Computed values

Crystal & Symmetry & Theory & Lowest optical phonon at the zone centre (negative if imaginary) [cm⁻¹] \\
\hline
Ca3Mg3In2Ga & P-62m & PET-OMAD-S (machine-learned potential) & 81.47 \\
LaMnC2 & P41 & PET-OMat-S (machine-learned potential) & 58.67 \\